Simulation summary

| Formula | Case | Functional | Remark | Result |
|---|---|---|---|---|
| bare copper(111) | inhibitor layer of butylsilane (bound by SiH3(nBu) → SiC4H11* + ½ H2), 1.48 nm² cell | rev-vdW-DF2//r²SCAN+rVV10 | r2SCAN+rVV10 missed its lab check on layers' densities and losses | incremental reaction energy per molecule from 4 to 4.7 molecules per nm² -0.54 eV; incremental reaction energy per molecule from 4.7 to 5.4 molecules per nm² -0.65 eV |
| (110) face of bare molybdenum | ordered monolayer of the carboxylic acid C11H5F17O2 (R-COOH → RCOO* + ½ H2, R = 1H,1H,2H,2H-perfluorodecyl) | BEEF-vdW on rev-vdW-DF2 geometries | not checked against measurements; a small difference, which magnifies errors; at one density or more, a carboxylate has bent over, and binds through its carbon too | ΔE per added molecule (2.38 → 2.86 molecules/nm², ΔE < 0 favorable) -2.0 eV; ΔE per added molecule (2.86 → 3.58 molecules/nm², ΔE < 0 favorable) -2.9 eV |
| (110) face of bare tungsten | ordered monolayer of the phosphonic acid C2H7O3P (R-PO(OH)2 → RPO3H* + ½ H2, R = ethyl) | r²SCAN+rVV10 on rev-vdW-DF2 geometries | not checked against measurements; a small difference, which magnifies errors | ΔE per added molecule (3.54 → 4.04 molecules/nm², ΔE < 0 favorable) -3.2 eV; ΔE per added molecule (4.04 → 4.72 molecules/nm², ΔE < 0 favorable) -3.9 eV |
| bare monoclinic HfO2(001) | ordered monolayer of the phosphonic acid C8H19O3P (R-PO(OH)2 → RPO3H* + H*, R = octyl, H* on a surface anion) | BEEF-vdW on rev-vdW-DF2 geometries | not checked against measurements; a small difference, which magnifies errors; at one density or more, protons moved, so the layer isn't quite the equation's product; at one density or more, includes a rearrangement of the surface | ΔE per added molecule (2.53 → 3.79 molecules/nm², ΔE < 0 favorable) -2.5 eV |
| amorphous SiO2 with 4.1 OH per nm² | inhibitor layer of (diethylamino)trimethylsilane (bound by SiMe3(NEt2) + H* → SiC3H9* + C4H11N), 1.45 nm² cell | ωB97M-V//r²SCAN+rVV10 | r2SCAN+rVV10 missed its lab check on layers' densities and losses; one patch of a glass that a learned potential made; the slab has a lower form | incremental reaction energy per molecule from 0 to 0.7 molecules per nm² -1.09 eV; incremental reaction energy per molecule from 0.7 to 1.4 molecules per nm² -1.11 eV; incremental reaction energy per molecule from 1.4 to 2.1 molecules per nm² -0.88 eV; incremental reaction energy per molecule from 2.1 to 2.8 molecules per nm² -0.76 eV; incremental reaction energy per molecule from 2.8 to 3.4 molecules per nm² -0.67 eV |
| TiN(100) (clean surface) | inhibitor layer of 1,3-dimethylimidazol-2-ylidene (bound by IMe → C5H7N2* + ½ H2), 1.78 nm² cell | RPBE//r²SCAN+rVV10 | r2SCAN+rVV10 missed its lab check on layers' densities and losses | incremental reaction energy per molecule from 0 to 0.6 molecules per nm² -0.13 eV; incremental reaction energy per molecule from 0.6 to 1.1 molecules per nm² 0.15 eV; incremental reaction energy per molecule from 1.1 to 1.7 molecules per nm² -0.12 eV; incremental reaction energy per molecule from 1.7 to 2.2 molecules per nm² 0.30 eV; incremental reaction energy per molecule from 2.2 to 2.8 molecules per nm² -0.01 eV; incremental reaction energy per molecule from 2.8 to 3.4 molecules per nm² 1.61 eV |
| clean alpha-Al$_{2}$O$_{3}$ (0001) | ordered monolayer of the carboxylic acid C12H24O2 (R-COOH → RCOO* + H*, R = undecyl, H* on a surface anion) | r²SCAN+rVV10 on rev-vdW-DF2 geometries | not checked against measurements; a small difference, which magnifies errors | ΔE per added molecule (2.56 → 3.41 molecules/nm², ΔE < 0 favorable) -3.9 eV; ΔE per added molecule (3.41 → 5.11 molecules/nm², ΔE < 0 favorable) -2.9 eV |
| bare (001) face of TiSi$_{2}$ in the C54 structure (Strukturbericht notation) | inhibitor layer of ethanol (bound by EtOH → C2H5O* + H*), 1.57 nm² cell | rev-vdW-DF2//r²SCAN+rVV10 | r2SCAN+rVV10 missed its lab check on layers' densities and losses; the slab has a lower form | incremental reaction energy per molecule from 3.8 to 4.5 molecules per nm² -1.34 eV; incremental reaction energy per molecule from 4.5 to 5.1 molecules per nm² -0.96 eV; incremental reaction energy per molecule from 5.1 to 5.7 molecules per nm² -0.51 eV |
| TiO$_{2}$ (anatase, (101) surface, no adsorbates) | ordered monolayer of the sulfonic acid C6H6O3S (R-SO3H → RSO3* + H*, R = phenyl, H* on a surface anion) | optB88-vdW on rev-vdW-DF2 geometries | not checked against measurements; a small difference, which magnifies errors | ΔE per added molecule (2.58 → 3.45 molecules/nm², ΔE < 0 favorable) -2.1 eV; ΔE per added molecule (3.45 → 5.17 molecules/nm², ΔE < 0 favorable) -0.7 eV |
| (111) face of bare nickel | ordered monolayer of the thiol C4H10S (R-SH → RS* + ½ H2, R = butyl) | r²SCAN+rVV10 on rev-vdW-DF2 geometries | not checked against measurements; a small difference, which magnifies errors | ΔE per added molecule (3.85 → 4.81 molecules/nm², ΔE < 0 favorable) -2.0 eV; ΔE per added molecule (4.81 → 5.50 molecules/nm², ΔE < 0 favorable) -2.1 eV |
| bare ruthenium(0001) | inhibitor layer of diethyl disulfide (bound by Et2S2 → 2 C2H5S*), 1.57 nm² cell | RPBE//r²SCAN+rVV10 | r2SCAN+rVV10 missed its lab check on layers' densities and losses | incremental reaction energy per molecule from 0 to 0.6 molecules per nm² -3.38 eV; incremental reaction energy per molecule from 0.6 to 1.3 molecules per nm² -2.93 eV; incremental reaction energy per molecule from 1.3 to 1.9 molecules per nm² -2.52 eV; incremental reaction energy per molecule from 1.9 to 2.5 molecules per nm² -1.13 eV; incremental reaction energy per molecule from 2.5 to 3.2 molecules per nm² 0.85 eV |
| bare Co(0001) | ordered monolayer of the phosphonic acid C8H19O3P (R-PO(OH)2 → RPO3* + H2, R = octyl) | rev-vdW-DF2 | not checked against measurements; a small difference, which magnifies errors | ΔE per added molecule (3.17 → 3.81 molecules/nm², ΔE < 0 favorable) -0.4 eV; ΔE per added molecule (3.81 → 4.76 molecules/nm², ΔE < 0 favorable) -4.0 eV |
| AlN(0001) surface terminated by NH$_{2}$ on three quarters of the top Al and by NH$_{3}$ on the remaining quarter | inhibitor layer of butylphosphonic acid (bound by BuPO3H2 → PC4H10O3* + H*), 1.00 nm² cell | ωB97M-V//r²SCAN+rVV10 | r2SCAN+rVV10 missed its lab check on layers' densities and losses; the polar slab has an unscreened field; this layer may not form | incremental reaction energy per molecule from 0 to 1 molecules per nm² -1.53 eV; incremental reaction energy per molecule from 1 to 2 molecules per nm² -1.72 eV; incremental reaction energy per molecule from 2 to 3 molecules per nm² -1.47 eV; incremental reaction energy per molecule from 3 to 4 molecules per nm² -1.52 eV; incremental reaction energy per molecule from 4 to 5 molecules per nm² -0.72 eV |
| bare Ta(110) | ordered monolayer of the thiol C6H6S (R-SH → RS* + ½ H2, R = phenyl) | rev-vdW-DF2 | not checked against measurements; a small difference, which magnifies errors | ΔE per added molecule (4.35 → 5.21 molecules/nm², ΔE < 0 favorable) -2.0 eV |
| bare rutile SnO2(110) | ordered monolayer of the phosphonic acid C18H39O3P (R-PO(OH)2 → RPO3H* + H*, R = octadecyl, H* on a surface anion) | rev-vdW-DF2 | not checked against measurements; sensitive to the slab's thickness; a small difference, which magnifies errors; at one density or more, not every molecule is bonded to the surface; at one density or more, protons moved, so the layer isn't quite the equation's product; at one density or more, a proton has passed between the heads, so the equation gives their average form | ΔE per added molecule (3.11 → 4.66 molecules/nm², ΔE < 0 favorable) -2.6 eV |
| bare platinum(111) | inhibitor layer of butylphosphonic acid (bound by BuPO3H2 → PC4H10O3* + ½ H2), 1.67 nm² cell | optB88-vdW//r²SCAN+rVV10 | r2SCAN+rVV10 missed its lab check on layers' densities and losses | incremental reaction energy per molecule from 3.6 to 4.2 molecules per nm² -1.92 eV |
| (111) face of bare silver | ordered monolayer of the phosphonic acid C12H27O3P (R-PO(OH)2 → RPO3H* + ½ H2, R = dodecyl) | rev-vdW-DF2 | not checked against measurements; a small difference, which magnifies errors | ΔE per added molecule (3.47 → 3.97 molecules/nm², ΔE < 0 favorable) -2.0 eV; ΔE per added molecule (3.97 → 4.63 molecules/nm², ΔE < 0 favorable) -1.8 eV |
| amorphous MoO$_{3}$ with 4.1 OH/nm² (model of the native oxide on Mo) | inhibitor layer of (dimethylamino)trimethylsilane (bound by SiMe3(NMe2) + H* → SiC3H9* + C2H7N), 1.46 nm² cell | ωB97M-V//r²SCAN+rVV10 | r2SCAN+rVV10 missed its lab check on layers' densities and losses; one patch of a glass that a learned potential made | incremental reaction energy per molecule from 0 to 0.7 molecules per nm² -1.03 eV; incremental reaction energy per molecule from 0.7 to 1.4 molecules per nm² -0.98 eV; incremental reaction energy per molecule from 1.4 to 2 molecules per nm² -0.89 eV; incremental reaction energy per molecule from 2 to 2.7 molecules per nm² -0.49 eV; incremental reaction energy per molecule from 2.7 to 3.4 molecules per nm² -0.59 eV |
| amorphous Si3N4 with 4.3 NH2 and 4.3 NH per nm² | inhibitor layer of pivalic acid (bound by tBuCOOH + NH2* → C5H9O2* + NH3), 1.16 nm² cell | optB88-vdW//r²SCAN+rVV10 | r2SCAN+rVV10 missed its lab check on layers' densities and losses; one patch of a glass that a learned potential made; the slab has a lower form | incremental reaction energy per molecule from 0 to 0.9 molecules per nm² -0.97 eV; incremental reaction energy per molecule from 0.9 to 1.7 molecules per nm² -0.85 eV; incremental reaction energy per molecule from 1.7 to 2.6 molecules per nm² -0.76 eV; incremental reaction energy per molecule from 2.6 to 3.4 molecules per nm² -0.46 eV; incremental reaction energy per molecule from 3.4 to 4.3 molecules per nm² 2.41 eV |
| amorphous Ta2O5 with 4.7 OH per nm² | inhibitor layer of bis(dimethylamino)dimethylsilane (bound by SiMe2(NMe2)2 + H* → SiC4H12N* + C2H7N), 1.27 nm² cell | ωB97M-V//r²SCAN+rVV10 | r2SCAN+rVV10 missed its lab check on layers' densities and losses; one patch of a glass that a learned potential made; the slab has a lower form | incremental reaction energy per molecule from 0 to 0.8 molecules per nm² -1.62 eV; incremental reaction energy per molecule from 0.8 to 1.6 molecules per nm² -1.58 eV; incremental reaction energy per molecule from 1.6 to 2.4 molecules per nm² -1.09 eV; incremental reaction energy per molecule from 2.4 to 3.1 molecules per nm² -0.98 eV; incremental reaction energy per molecule from 3.1 to 3.9 molecules per nm² 0.30 eV |
| amorphous WO$_{3}$, OH coverage 4.1 nm⁻² (native WOx model) | inhibitor layer of aniline (bound by aniline + OH* → C6H6N* + H2O), 1.46 nm² cell | r²SCAN+rVV10 | this method missed its lab check on layers' densities and losses; one patch of a glass that a learned potential made; this layer may not form | incremental reaction energy per molecule from 0 to 0.7 molecules per nm² -0.05 eV; incremental reaction energy per molecule from 0.7 to 1.4 molecules per nm² -0.19 eV; incremental reaction energy per molecule from 1.4 to 2 molecules per nm² 0.07 eV; incremental reaction energy per molecule from 2 to 2.7 molecules per nm² 0.18 eV; incremental reaction energy per molecule from 2.7 to 3.4 molecules per nm² 0.55 eV |
| 2×1 reconstruction of Si(100) with one H at each end of every dimer | ordered monolayer of the alkene C12H7F17 (Si-H* + R-CH=CH2 → Si-CH2CH2R*, R = 1H,1H,2H,2H-perfluorodecyl) | BEEF-vdW on rev-vdW-DF2 geometries | not checked against measurements; a small difference, which magnifies errors | ΔE per added molecule (2.26 → 3.38 molecules/nm², ΔE < 0 favorable) -2.3 eV |
| model native oxide of Cu: Cu$_{2}$O(100), bridging OH coverage 5.6 per nm² | inhibitor layer of butanethiol (bound by BuSH + OH* → C4H9S* + H2O), 1.43 nm² cell | r²SCAN+rVV10 | this method missed its lab check on layers' densities and losses | incremental reaction energy per molecule from 0 to 0.7 molecules per nm² -1.26 eV; incremental reaction energy per molecule from 0.7 to 1.4 molecules per nm² -1.30 eV; incremental reaction energy per molecule from 1.4 to 2.1 molecules per nm² -1.38 eV; incremental reaction energy per molecule from 2.1 to 2.8 molecules per nm² -1.35 eV; incremental reaction energy per molecule from 2.8 to 3.5 molecules per nm² -1.25 eV; incremental reaction energy per molecule from 3.5 to 4.2 molecules per nm² -1.30 eV |